Computed values

## yttrium(II) oxide [No. 194]
LAK results
remark: doubtful
mean Fermi velocity: 3.461 10⁵ m/s

## CaAuB [P-6m2], on the lattice of CaIrB
LDA (VWN) results
remark: doubtful
mean Fermi velocity: 5.636 10⁵ m/s

## MgScSi2 [No. 123], keeping the MgScGe2 lattice
HSE06 results
remark: doubtful
mean Fermi velocity: 7.078 10⁵ m/s

## Ti3Sn [No. 221], under uniaxial strain of +1% in the [111] direction, other dimensions fixed
WC results
remark: doubtful
mean Fermi velocity: 1.821 10⁵ m/s